| Crystal | Case | Method | Remark | Transition level above valence band of GaN (+1/0) [eV] |
|---|---|---|---|---|
| Si on Ga's site near the interface of SiO2 on the polar faces of GaN | 3.3 Å into the GaN from interface 1, the Ga face, (0001), of GaN against SiO2 | TASK | one site in one model; the same calculation in HSE06 missed its lab check | 2.36 |